Computed values

[PET-OMAD-S (machine-learned potential)] GaAl3N4 [I-42m]: atomic volume = 10.7 A^3/atom
[MS-PBEl] NiAsS4 [C2/m]: density of states within about 0.2 eV of the Fermi energy = 0.539 states/eV per atom
[MS0] Ti2MoGa2 [C2/m]: density of states within about 0.2 eV of the Fermi energy = 0.615 states/eV per atom
[DFT (PBEsol)] Sc4TiVPt6 [C2/m]: bulk modulus B_0 = 161 GPa
[r2SCAN meta-GGA] Sr2Co3Ge [R-3m] (remark: doubtful: it relaxed to a cell whose proportions differ from the given one's by over 8%): atomic volume = 19.0 A^3/atom
[r2SCAN meta-GGA] Mo4N3 [I4/mmm]: ΔH_f = -0.24 eV/atom
[HSE06 hybrid DFT] Be6Te5O [P31m]: calculated E_gap = 2.10 eV
[PET-OMat-S (machine-learned potential)] TaFePtPd [I-4m2]: atomic volume = 14.9 A^3/atom